First-principles data

palmierite-type Sr3V2O8, vanadium-site Al (Al_{V}), 25% Al by TASK (remark: doubtful: the cell's symmetry or starting geometry may have kept it from a lower structure) -> largest spin moment on one atom 0.457 μB
K2TeBr6 (space group P21/c), Br-site S (S_{Br}) (site 2 of 3), 1 in 24 by r2SCAN+D4 (remark: doubtful: it includes the strain energy of another functional's geometry) -> substitution energy 2.18 eV